{"formula": "K3In2Br5", "sg": "I4/mmm", "case": "-3.6% biaxial strain in the (100) plane, other dimensions held", "xc": "r²SCAN", "average nearest-neighbor distance [Å]": 3.181, "shortest In–X distance (X in the first shell) [Å]": 3.191, "first-shell In bond distance (max.) [Å]": 3.248}
{"formula": "Cu3AsSe4", "sg": "I-42m", "case": "+1.8% shear strain between [100] and [001]", "xc": "r²SCAN", "average nearest-neighbor distance [Å]": 2.390, "shortest Cu–X distance (X in the first shell) [Å]": 2.378, "first-shell Cu bond distance (max.) [Å]": 2.409}
{"formula": "SrCuCrS3", "sg": "Cmcm, #63", "case": "120° spiral magnetic order", "xc": "GGA-PBEsol", "average nearest-neighbor distance [Å]": 2.402}
{"formula": "La3YAu4Pb4", "sg": "C2/m, #12", "case": "in the La3YAu4Ge4 lattice", "xc": "r²SCAN", "average nearest-neighbor distance [Å]": 2.772, "average distance from the Pb site to its 3 nearest neighbors [Å]": 2.653}
{"formula": "Mn4Fe3Pt", "sg": "Fmmm", "case": "on the lattice of Mn4Fe3Ni", "xc": "GGA-PBEsol", "average nearest-neighbor distance [Å]": 2.397, "average distance from the Pt site to its 8 nearest neighbors [Å]": 2.410}
{"formula": "Hf2AlO5", "sg": "Cmcm, #63", "case": "in the Ti2AlO5 lattice", "xc": "r²SCAN", "average nearest-neighbor distance [Å]": 1.858, "average distance from the Hf site to its 6 nearest neighbors [Å]": 2.056}
{"formula": "Pt7Pb", "sg": "Fm-3m", "case": "+2% biaxial strain in the (110) plane, other dimensions held", "xc": "r²SCAN", "average nearest-neighbor distance [Å]": 2.843, "shortest Pt–X distance (X in the first shell) [Å]": 2.843, "first-shell Pt bond distance (max.) [Å]": 2.899}
{"formula": "MoTa2Se3Te3", "sg": "P3m1, #156", "case": "in the MoPt2Se3Te3 lattice", "xc": "r²SCAN+rVV10", "average nearest-neighbor distance [Å]": 2.681, "average distance from the Ta site to its 6 nearest neighbors [Å]": 2.668}